First-principles data

crystal; system; theory; remark; quadrupole coupling C_Q of ¹⁷O [MHz]
a-InGaZnO4 obtained at a quenching rate of 270 K ps⁻¹; O atom (bonded to 1 In, 1 Ga and 1 Zn at 1.86 to 2.09 Å), defect-free, quenched sample 2; r2SCAN with semicore states; "such values missed their lab check; a learned potential made the glass"; 5.11